orthorhombic strontium metasilicate (SrSiO₃) in Pna2₁ by r2SCAN => C44 5.5 GPa, C55 34.6 GPa, C66 31.2 GPa
LiScF4 in I41/a by r2SCAN => C11 163 GPa, C12 63.5 GPa, C13 67.8 GPa, C33 184 GPa, C44 38.2 GPa, C66 16.3 GPa